Simulation summary

[HSE06+D3] Al2ClBr5 (Pm): mean distance from the Al site to its 3 nearest neighbours = 2.200 Å